Calculated properties

DFT-r2SCAN run on Rh2Ga3 intermetallic (P-3m1) finished: imaginary part of the interband dielectric function at 0.5 eV = 58, imaginary part of the interband dielectric function at 0.75 eV = 36, imaginary part of the interband dielectric function at 1 eV = 11, imaginary part of the interband dielectric function at 1.25 eV = 8.0, imaginary part of the interband dielectric function at 1.5 eV = 9.5, imaginary part of the interband dielectric function at 2 eV = 16
DFT-r2SCAN run on Pd (Fm-3m) finished: bare intraband plasma frequency ħω_p = 7.42 eV, energy of the lowest-lying plasmon = 7.72 eV, quasi-static Q_LSPR (−ε1/ε2) at 633 nm = 0.89, solar absorptance of an opaque sample = 24 %, visible light transmittance of a 10 nm film = 22 %, average imaginary part of the interband relative permittivity (800–2500 nm) = 40; vs expt.: plasma energy = 6.5 eV (crystalline, Drude fit)
DFT-r2SCAN run on Pd4GaAl3 (R-3m) finished: position of the reflectivity dip = 510 nm, R at the reflectance dip = 26 %
DFT-r2SCAN run on yttrium vanadium zinc carbide Y4V2Zn3C3 (C2/c) finished: enthalpy of formation = -0.42 eV atom⁻¹
r2SCAN+rVV10 run on barium titanium sulfide Ba3TiS5 (I4/mcm) finished: bulk modulus = 44 GPa
r2SCAN+U+rVV10 run on C6H18N2O10Te2V2 (P21/c) finished: total magnetic moment per atom = 0.00 μB/atom
r2SCAN shifted to the HSE06 gap run on sodium gadolinium titanium oxide NaGdTiO4 (Pbcm) finished: refractive index for 589 nm light polarised parallel to the a-axis = 2.08, real part of the refractive index for E ∥ b at 589 nm = 2.04, index of refraction along c at a wavelength of 589 nm = 2.01
DFT-r2SCAN run on Cs3CmF6 (P21/c) finished: mean atoms-in-molecules (AIM) basin volume for Cs = 37.3 Å^3, average Bader volume of Cm = 18.0 Å^3, mean atoms-in-molecules (AIM) basin volume for F = 19.0 Å^3
DFT-r2SCAN run on Ba8AgGa2 (C2/m) finished: nearest-neighbour Ba–Ga distance = 3.36 Å, nearest-neighbour Ba–Ag distance = 3.51 Å
DFT-r2SCAN run on CaBi2O5 (Cmcm) finished: bulk resistivity times mean free path along the axis where the product is largest = 371 ×10⁻¹⁶ Ω m²
DFT-r2SCAN run on WMo11 intermetallic (Immm) finished: W 5d partial density of states at the Fermi level per eV per W atom = 0.36, Mo 4d partial density of states at the Fermi level per eV per Mo atom = 0.46
DFT-HSE06 run on Ni5Sb(PO4)6 (R3) finished: calculated smallest valence-to-conduction band separation at the same k-point = 0.88 eV, calculated SOC-corrected band gap = 0.87 eV
DFT-r2SCAN run on ScNiCuGa intermetallic (F-43m) (remark: metallic, and in good metals electrons carry most of the heat) finished: B/G = 3.25, longitudinal sound velocity = 5.12 km s⁻¹, S-wave velocity VS = 2.39 km s⁻¹, Debye velocity = 2.69 km s⁻¹, TD = 333 K, κL,min = 0.95 W/(m·K)
r2SCAN+rVV10 run on strontium tin phosphide Sr5Sn2P6 (Pbam) finished: mean atoms-in-molecules (AIM) basin volume for Sr = 19.4 Å^3, mean atoms-in-molecules (AIM) basin volume for Sn = 22.2 Å^3, mean atoms-in-molecules (AIM) basin volume for P = 34.3 Å^3
DFT-r2SCAN run on KC3O4N3 (C2/m) finished: mean Bader charge on potassium atoms = 0.91 e, mean Bader charge on carbon atoms = 0.64 e, mean Bader charge on oxygen atoms = -0.53 e, mean Bader charge on nitrogen atoms = -0.23 e
DFT-r2SCAN run on Ba2Zn3GaAl4 intermetallic (P-4m2) finished: mean Bader charge on barium atoms = 1.16 e, mean Bader charge on zinc atoms = -0.94 e, mean Bader charge on gallium atoms = -1.08 e, mean Bader charge on aluminum atoms = 0.40 e